InNb6Te8 in P-3, (10-10) surface, slab: large
functional: DFT (r2SCAN)
adsorption energy of OOH by r2SCAN: 1.211 eV

In15BiCa8O32 in No. 166, nonmagnetic calculation
functional: r2SCANh
density: 5.72 g/cm³

In2Te2S in No. 44
functional: r2SCAN+rVV10
density: 5.25 g/cm³
energy above competing phases: 45 meV/atom
cohesive energy: 3.17 eV/atom

HfCuGe2 in P4/nmm, (112) surface
functional: RPBE
remark: on (112), C next to Cu, O to Cu and Hf
energy of CO2's fragments side by side in RPBE: 0.02 eV

BiSc3B4O12 in No. 155
functional: hybrid DFT (HSE06)
magnetic moment: 0.0 μB per atom

CdMg2TeSe2 in No. 9
functional: r2SCAN+rVV10
shear modulus: 15 GPa
Young's modulus: 41 GPa

CrAgP2Se6 in No. 5
functional: r2SCAN+rVV10
barrier to sliding: 1.42 meV/Å²
barrier to sliding, at the harder gap if there are two: 1.42 meV/Å²

Sn3Ba9O2 in No. 164
functional: DFT (r2SCAN)
remark: the magnetic order is undecided
magnetic moment: 0.1 μB per atom

Al24Sc7LuN32 in No. 35
functional: r2SCANh
magnetic moment: 0.0 μB per atom

BiNaTe2 in No. 141
functional: DFT (r2SCAN)
magnetic moment: 0.0 μB per atom

Al2GeSe in No. 122
functional: DFT (r2SCAN)
density: 3.60 g/cm³
energy above competing phases: 13 meV/atom
cohesive energy: 3.83 eV/atom

Al3Ti4C6 in No. 194
functional: r2SCANh
magnetic moment: 0.0 μB per atom